Simulation summary

Q: What does a mean-field microkinetic model on optB88-vdW//rev-vdW-DF2 (worse than guessing on published processes) give for thermal ABC-type ALD of RuAl (A = RuH₂(PF₃)₄, B = Al(CH₃)₃, C = H₂) on Al-terminated RuAl(100) (doses: 10 Pa for 2 s then 100 Pa for 10 s then 100 Pa for 10 s, with 5 s purges) (remark: this model missed its lab check; growth from the precursor alone may be false; the cycles deposit an excess of the co-reactant's metal, with solid AlP favoured; the co-reactant alone keeps depositing its own metal; not yet steady)?
A: The net growth per cycle of aluminum at a deposition temperature of 400 °C is 2.8 atoms/nm² and the net growth per cycle of ruthenium at a deposition temperature of 400 °C is 0.00 atoms/nm².

Task: estimate the result of a mean-field microkinetic model on RPBE//rev-vdW-DF2 (worse than guessing on published processes) for thermal ALD of CuAl2 on Al/Cu-terminated θ-CuAl2(101) from Cu(hfac)(vtms), then AlCl3, then H2 (doses: 10 Pa for 2 s then 100 Pa for 10 s then 100 Pa for 10 s, with 5 s purges, hfac: hexafluoroacetylacetonate, vtms: vinyltrimethylsilane, SiC5H12) (remark: this model missed its lab check; the precursor already loosens a ligand as it lands; the model has no sink for the precursor's carbon, so any that stays limits growth; saturation is unsure, as dense layers rebuild the surface; no growth of CuAl2; that may be false, as this functional puts deposition too far uphill; not yet steady).
Answer: net growth per cycle of aluminum at a deposition temperature of 400 °C -0.074 atoms/nm² and net growth per cycle of copper at a deposition temperature of 400 °C -0.038 atoms/nm²